Calculated properties

## ferroelectric orthorhombic HfO2, tantalum–silicon defect pair (Ta_Hf–Si_Hf), charge -2, spin 1/2, about C1 symmetry, nucleus: Hf with 7 O at 2.03 to 2.25 Å, 3.48 Å from the atom with the most spin
DD-PBE0 on HSE06 geometries results
remark: hardly checked against measurements for such a metal; the electron may be partly the host's own; the isotropic part lacks core polarization
isotropic ¹⁷⁷Hf hyperfine coupling a: 11.5 MHz
axial ¹⁷⁷Hf hyperfine coupling b (A∥ = a + 2b): 0.38 MHz